bare Ru(0001), surface Ru atom (bonded to H and 9 Ru, and to Si of the adsorbate; 0.1 Å above the adsorbate-free surface's top heavy atom; one of 3 alike) beside reacted SiH4 (split into SiH (on Ru) and 3 × H (on Ru)), coverage 0.99 per nm² by r²SCAN+rVV10 (remark: other products may be lower) → internuclear distance of the ruthenium-hydrogen bond 1.80 angstrom, smallest bond length d(Ru–Ru) 2.62 angstrom, maximum bond distance r_max(Ru–Ru) 2.83 angstrom, Ru–Si(ads) bond length 2.35 angstrom